Computed values

CH3CHOH adsorbed on Ru(0001) precovered with 9.8 CO per nm², 1.02 nm² cell by RPBE//rev-vdW-DF2 (remark: the same calculation in rev-vdW-DF2 missed its lab check on clean surfaces; includes a transfer of charge that depends on the cell, and is probably overstated; it binds differently on the clean surface) -> weakening of adsorption relative to the clean surface (positive if weaker) -0.11 eV
hydrogen adatom on nitrogen-precovered iridium (111) (3.7 × 10¹⁴ N atoms/cm²), slab cell with a surface area of 1.61 nm² by rev-vdW-DF2 (remark: this method missed its lab check on clean surfaces; the clean surface's cell may differ in width) -> weakening of adsorption relative to the clean surface (positive if weaker) 0.02 eV
Co(iPr-amd)2 adsorbed on Si-terminated CoSi2(111) precovered with 4.0 CH3 per nm², 1.49 nm² cell, iPr-amd: N,N'-diisopropylacetamidinate by rev-vdW-DF2 (remark: this method missed its lab check on clean surfaces; it binds differently on the clean surface) -> weakening of adsorption relative to the clean surface (positive if weaker) 1.33 eV
MoH2Cp2 adsorbed on Mo(321) precovered with 10.8 H per nm², slab cell with a surface area of 1.67 nm² by optB88-vdW//rev-vdW-DF2 (remark: the same calculation in rev-vdW-DF2 missed its lab check on clean surfaces; an adsorbate's ring lies on the surface, and has nearly left its metal; it may split as it lands) -> weakening of adsorption relative to the clean surface (positive if weaker) 1.66 eV
Ni(dmap) adsorbed on Ni/Si-terminated NiSi(111) precovered with 13.0 Si per nm², 1.54 nm² cell, dmap: 1-dimethylamino-2-propoxide by RPBE//rev-vdW-DF2 (remark: the same calculation in rev-vdW-DF2 missed its lab check on clean surfaces; the surface itself rearranges; the search may have missed a lower arrangement of the layer; the clean surface's cell may differ in width) -> weakening of adsorption relative to the clean surface (positive if weaker) -0.02 eV
Rh(C2H4)2(acac) adsorbed on Rh(111) precovered with 10.2 H per nm², 1.57 nm² cell, acac: acetylacetonate by RPBE//rev-vdW-DF2 (remark: the same calculation in rev-vdW-DF2 missed its lab check on clean surfaces; it may split as it lands) -> weakening of adsorption relative to the clean surface (positive if weaker) 0.37 eV